compound & space group & case & functional & remark & result \\
\hline
alpha-quartz GeO2 & #152 & fluorine-on-oxygen substitution (F_O), spin-polarized, total moment 0 μB at charge state +1 and 1 μB at charge state 0 & HISS & one charge is never the lowest (negative U); one vibration describes it poorly; from an extrapolated curve; such barriers missed their lab check, and real ones can be far lower & classical electron capture barrier at charge +1 from the configuration coordinate diagram 0.14 eV; Marcus-theory energy barrier to electron capture, initial charge +1 0.12 eV; Marcus hole-capture barrier, q = 0 0.98 eV \\
Ir/Mg(0001) (single adatom, B step, triangular microfacet) & - & - & DFT-PBEsol & the same calculation in r2SCAN+rVV10 missed its lab check on barriers; the search for paths was incomplete; the adatom is metastable, as it's lower once it enters or rearranges the surface; it may sink or react before it hops & E_a for hopping on the upper terrace 0.146 eV; step-edge diffusion barrier (hopping along the step's foot) 0.221 eV \\
homogeneous gas reaction in which BBr3 and BCl3 swap ligands to yield BBr2Cl and BBrCl2 & - & - & r2SCAN-D4//ωB97X-D3(BJ) & not checked against measurements & ΔH of reaction at 298 K 0.3 kJ/mol \\
luzonite AlGa3As4 & - & hafnium-on-aluminum substitution (Hf_Al), ordered alloy & DFT-HSE06 & - & nearest-neighbour Hf–As distance, charge state +1 2.59 Å; Hf off-site displacement, q = +1 0.02 Å; nearest-neighbour Hf–As distance, charge state 0 2.60 Å; Hf off-site displacement, q = 0 0.01 Å \\
baddeleyite-type HfO2 & - & tungsten-vacancy pair (W_Hf–V_Hf), charge -3, spin 1/2, about C1 symmetry, nucleus: O with 1 W at 1.81 Å and 1 Hf at 2.06 Å, 1.81 Å from the atom with the most spin & r2SCAN on HSE06 geometries & in a test radical the isotropic part was over 25% off the all-electron value & isotropic hyperfine interaction with the oxygen-17 nucleus 1.89 MHz; anisotropic ¹⁷O hyperfine coupling constant b (A∥ = a + 2b) 2.52 MHz \\
cleavage of the Si–O bond in Si(CH3)(OH)2-OSiH3, a molecular model of low-k organosilicate glass, by the HF2⁻ ion in water & - & 2 extra explicit H2O, [etchant] = 1 M, associative pathway & r2SCAN-D4/SMD//B3LYP-D4 & this method missed its lab check & Gibbs energy of activation at 25 °C taken as the largest increase from the reactants or any preceding minimum 52.4 kJ/mol; log10 k (Eyring, per bond, k in s⁻¹, 25 °C, 1 M etchant) 3.6 \\
H-terminated Si(110) (one H per top Si atom) with 9.6 H per nm² replaced by I & - & reaction H(surface) + 1/2 I2(g) → I(surface) + 1/2 H2(g), 1.25 nm² surface cell & rev-vdW-DF2//r2SCAN+rVV10 & r2SCAN+rVV10 missed its lab check on metals; a rebuilt layer, which a real surface needn't reach & cumulative average reaction energy up to this coverage, starting from zero -0.52 eV \\
Si(CH3)2(OCH3)2 + CH3OH → Si(CH3)(OCH3)3 + CH4 (gas-phase protonolysis) & - & - & transition-state theory with Eckart tunneling on ωB97M-V//ωB97X-D3(BJ) & this method missed its lab check on rates & log10 of the fraction of collisions leading to reaction at 100 °C (high-pressure limit) -28.7; log10 of the fraction of collisions leading to reaction at 200 °C (high-pressure limit) -24.0; log10 of the fraction of collisions leading to reaction at 300 °C (high-pressure limit) -20.8; log10 of the fraction of collisions leading to reaction at 400 °C (high-pressure limit) -18.6 \\
amorphous In-Ga-Zn-O (In:Ga:Zn = 3:1:2) & - & In atom (with a share of the trapped electrons; neighbours O at 2.16, 2.23, 2.27, 2.28 and 2.36 Å; nearest metal In at 3.05 Å; 1.74 Å from the defect) at an O vacancy with one H 2.0 Å away (charge -1; as H on metal; the missing O was bonded to 3 In; the metals nearest to the vacant site are In at 1.7 Å, In at 1.7 Å, In at 2.2 Å, Ga at 3.6 Å and Ga at 3.6 Å) & DFT-r2SCAN & not checked against measurements; a learned potential made the glass; metals trap two of the electrons, and in HSE06 such forms are almost never as stable as charge +1; without the cell's charged background, about 0.2 eV higher per unit of positive charge; with the core hole its sign may differ & initial-state In 1s core-level shift (CLS) from the mean In binding energy in the defect-free film 0.50 eV; initial-state chemical shift of the In 1s XPS binding energy from the same atom's defect-free value 0.72 eV \\
In2SeTe (GaSe structure) bilayer, AbbA BccB, layers ordered Te-In-In-Se then Se-In-In-Te going up & - & sites labeled bottom to top, uppercase for anions and lowercase for cations & HSE06 on r2SCAN+rVV10 geometries & not checked against measurements & avg. ESP at upper-layer atoms minus avg. ESP at lower-layer atoms 26.2 mV \\
bilayer of BiTeI (Te-Bi-I from the bottom) on BiTeI (I-Bi-Te from the bottom) in AcB CaB stacking & - & sites labeled bottom to top, uppercase for anions and lowercase for cations & rev-vdW-DF2 & not checked against measurements; sensitive to the choice of valence shells & interlayer separation measured between the facing planes of atoms 3.052 Å \\
bare Mo(110) & - & N atom (bonded to 2 C and Ta) of intact adsorbed Ta(NtBu)(NEt2)3, coverage 0.65 per nm² & RPBE ΔSCF on r2SCAN+rVV10 geometries & not checked against measurements & core-level N 1s binding-energy shift (relative to N bonded to 2 C and Ta in gaseous Ta(NtBu)(NEt2)3, after adding the adsorbate-free surface's work function) -0.36 eV \\
pristine Pt(111) & - & C atom (in C6H14NSi; bonded to 3 H and C; one of 4 alike) of reacted SiH3(NiPr2) (split into C6H14NSi (on Pt) and 3 × H (on Pt)), surface coverage 0.94 nm⁻² & RPBE ΔSCF on r2SCAN+rVV10 geometries & not checked against measurements; other products may be lower & work-function-corrected C 1s BE shift (adsorbate-free surface Φ added) relative to C bonded to 3 H and C in gas-phase SiH3(NiPr2) -0.32 eV \\
α-quartz SiO2 & - & magnesium-sodium pair (Mg_Si–Na_i), global-minimum configuration found for each charge state & DFT-r2SCAN & not checked against measurements & relaxation volume of the defect with charge -1, electron chemical potential at the VBM 33.0 Å3; relaxation volume (charge state -1, electron reservoir at the CBM) 18.1 Å3; slope of defect formation energy vs. (001) biaxial tensile strain, charge state -1, Fermi level at VBM -181 meV/%; strain derivative of the defect formation energy for uniaxial stress along [100] (tensile strain positive), charge state -1, E_F at the VBM, minimum over defect orientations -126 meV/%; maximum strain derivative of the defect formation energy over orientations, uniaxial tension along [100], charge state -1, Fermi level at the VBM -45 meV/% \\
gaseous InCl2(NC4H8) & - & name: dichloro(pyrrolidino)indium & CCSD(T)//ωB97X-D3(BJ) & not checked against measurements; the ion is at best metastable & AIE 7.86 eV \\
Hf single atom on pristine 1T-phase SnS2 monolayer, free-standing & - & - & rev-vdW-DF2 on r2SCAN+rVV10 geometries & the same calculation in r2SCAN+rVV10 missed its lab check; may not be converged; a lower state that displaces an atom of the sheet isn't counted & binding energy at the most stable site, relative to the free atom (positive = bound) 6.87 eV \\
selenium-doped SiGe (F-43m) with a dopant concentration of 7.3×10²⁰ atoms/cm³ (3.12% of the silicon replaced) & - & long-range-ordered alloy, periodic impurities in the neutral charge state, lattice vectors from r2SCAN before doping, defect point group -43m, SOC off & LAK on r2SCAN geometries & not checked against measurements & calculated bandgap of the undoped material 1.112 eV \\
cubic ZrN & #225 & V_N–O complex, O coordination: 6 Zr, incl. E_f(V_N) vs. elemental N, O source: H2O, H2 released & DFT-r2SCAN & not checked against measurements & E_sol (no ZPE) 1.08 eV; E_sol (with ZPE) 0.84 eV \\
theta-Al2O3 & - & silicon-hydrogen pair (Si_Al–H_i), charge +1, spin 1/2, on the Al site with 4 O at a mean 1.77 Å, about C1 symmetry, nucleus: O with 3 Al at 1.76 to 1.86 Å, 2.27 Å from the atom with the most spin & DFT-HSE06 & this charge is never the stable one & isotropic hyperfine interaction with the oxygen-17 nucleus -28.1 MHz; anisotropic ¹⁷O hyperfine coupling constant b (A∥ = a + 2b) -5.38 MHz; ¹⁷O quadrupole coupling constant 3.01 MHz; asymmetry parameter η 0.17; Voronoi atomic spin population ρ 0.030 electrons; integrated s spin density inside the atomic PAW sphere 0.003 electrons \\
ferroelectric o-phase (Pca21) ZrO2 (001) layer between two grounded Ti-terminated TiN (111) contacts & - & 8 cation planes thick, rock-salt TiN strained to fit the film, abrupt single-domain model, polarization counted from cubic fluorite, with 1/2 H added for each outermost cation at its top interface & RPBE on r2SCAN+rVV10 geometries & not checked against measurements & ΔE (P_up state minus P_down state) -0.13 J/m² \\
the gas-phase protolysis In(CH3O)Cl2 + CH3OH → In(CH3O)2Cl + HCl & - & - & ωB97X-D3(BJ) & - & In–O internuclear separation for the new bond in the first-listed product 1.95 Å; Mayer bond index for the In-O bond formed in the first product 1.00; partial atomic charge (Hirshfeld) on In in product 1 0.78 e; length of the newly formed H–Cl bond in the second product 1.28 Å; H–Cl Mayer bond order in the second product (new bond) 0.99 \\
gallium zinc oxide (amorphous, 1 Ga per 5 Zn) & - & Zn atom (with a share of the trapped electrons; neighbours O at 1.97, 2.12 and 2.18 Å; nearest metal Zn at 2.46 Å; 1.78 Å from the defect) at an O vacancy holding one H (charge -1; as H on metal; the missing O was bonded to 4 Zn; nearest metals Zn at 1.6 Å, Zn at 1.8 Å, Zn at 2.1 Å, Zn at 2.3 Å and Zn at 3.1 Å) & LAK on r2SCAN geometries & such values missed their lab check; a learned potential made the glass; it may ionize in a larger cell; metals trap two of the electrons, and in HSE06 such forms are almost never as stable as charge +1 & ⁶⁷Zn quadrupolar coupling constant C_Q -29.6 MHz; electric field gradient asymmetry parameter 0.43 \\
HfF4(100) & - & ligand transfer F* + SnCl4 → Cl* + SnFCl3, which hands Cl to a top Hf atom (originally bonded to 6 F), 1.52 nm² cell & ωB97M-V//r2SCAN+rVV10 & not checked against measurements & adsorption energy before reaction (negative if bound) -0.80 eV; ΔE_rxn (separated reactants → separated products) 0.58 eV; energy change from the separated reactants to the products as adsorbed, desorption not included -0.44 eV; product desorption energy 1.02 eV \\
cubic BN & - & vacancy-hydrogen pair (V_B–H_i), charge 0, spin 1, about C3v symmetry, nucleus: N with 1 H at 1.02 Å and 3 B at 1.55 Å, 2.76 Å from the atom with the most spin & DFT-HSE06 & - & p contribution to the site's PAW-sphere spin magnetisation 0.001 electrons \\
gas-phase reaction of MoO2I2 with (CH3)2NNH2 giving MoO2(CH3N(CH3)NH)I and HI & - & - & r2SCAN-D4//ωB97X-D3(BJ) & the same calculation in ωB97M-V missed its lab check on transition metals' reaction enthalpies & ΔH of reaction at 298 K -1.5 kJ/mol \\
electron-induced cleavage of a free Mo(C2H4)(CO)3 molecule into neutral Mo(CO)3, the C2H4⁺ fragment ion and 2 outgoing electrons & - & - & CCSD(T)//ωB97X-D3(BJ) & not checked against measurements & thermodynamic threshold (T = 0 K) 11.72 eV \\
Mn substituting for Co at the Σ5 (310)[001] symmetric tilt grain boundary in fluorite CoSi2 & - & most stable site, one solute atom per 0.89 nm² & DFT-r2SCAN & - & shortest Mn-Si distance from the solute 2.38 Å; shortest Mn-Co distance from the solute 2.52 Å; q_Bader of the Mn solute 0.58 e; Hirshfeld magnetic moment on the Mn solute atom 3.06 Bohr magnetons; Voronoi volume of the Mn solute 13.7 Å3 \\
gaseous ZrCl2(OtBu) & - & name: (tert-butoxo)dichlorozirconium & binary-encounter-Bethe (BEB) theory on G0W0 levels//ωB97X-D3(BJ) & not checked against measurements & maximum total EI cross section 24.6 Å²; electron kinetic energy at the ionisation cross-section peak (E_peak) 72 eV \\
the reactant complex of the gas-phase protolysis SiH(N(CH3)2)(OH)2 + H2O → Si(N(CH3)2)(OH)3 + H2 & - & singlet & ωB97X-D3(BJ) & - & entropy relative to the separated reactants at 298 K and 1 bar -134.7 J/(mol K); sum of Hirshfeld atomic charges Σq over the fragment from reactant 1 -0.02 e \\
vacuum-separated ZrO2 (001) slab containing 6 cation layers and constructed from the monoclinic structure (space group P21/c) & - & 2×1 cell, bare, 1 Al_Zr + 1 H_i per 54 Å² cell, dopants in the second cation layer & r2SCAN+rVV10 & not checked against measurements & mean CN_eff(Al) 5.6; mean Al–ligand bond length 1.914 Å; average atoms-in-molecules (AIM) charge on aluminum 2.52 e; distance between the closest pair of Al and H atoms 2.37 Å; mean Δ(bond vector) far from dopants 0.02 Å \\
cubic Zn7MgSe8 & #216 & chromium-on-magnesium substitution (Cr_Mg), ordered alloy & DFT-HSE06 & - & nearest-neighbour Cr–Se distance, charge state +1 2.43 Å; Cr off-site displacement, q = +1 0.08 Å; nearest-neighbour Cr–Se distance, charge state 0 2.46 Å; Cr off-site displacement, q = 0 0.01 Å; nearest-neighbour Cr–Se distance, charge state -1 2.52 Å; Cr off-site displacement, q = -1 0.01 Å \\
COOH on acac-precovered Rh(111) (1.9 acac/nm²) & - & 1.57 nm² cell, acac: acetylacetonate & optB88-vdW//rev-vdW-DF2 & the same calculation in rev-vdW-DF2 missed its lab check on clean surfaces & formation energy E_f with respect to gaseous H2O, CH4 and H2 0.68 eV \\